DFT results

| Formula | System | Theory | Remark | Hf 4f7/2 XPS binding energy referred to the vacuum level of the surface before adsorption and calibrated to a single measured peak [eV] |
|---|---|---|---|---|
| hydroxylated monoclinic HfO2(-111), with 2.3 terminal OH and 2.3 bridging OH per nm² | surface Hf atom (bonded to 6 O, and to O of the adsorbate; 1.8 Å below the adsorbate-free surface's top heavy atom; one of 2 alike) beside reacted EtCOOH (split into C3H5O2 (on Hf) and H (on O)), coverage 0.76 per nm² | PBEsol ΔSCF on r2SCAN+rVV10 geometries | its lab check passed, but had no case like this; its calibration, in a metal, may not carry over; other products may be lower; less sure for a transition metal in a compound | 21.08 |
| α-cristobalite SiO2(101) with 4.9 single silanols per nm² | Hf atom (in C8H21HfO4; bonded to 4 O, and to 2 O of the surface) of reacted Hf(OEt)4 (turned into C8H21HfO4 (with H from the slab, on O)), coverage 0.61 per nm² | HSE06 ΔSCF on r2SCAN+rVV10 geometries | its lab check passed, but had no case like this; its calibration, in a metal, may not carry over; other products may be lower; less sure for a transition metal in a compound | 21.42 |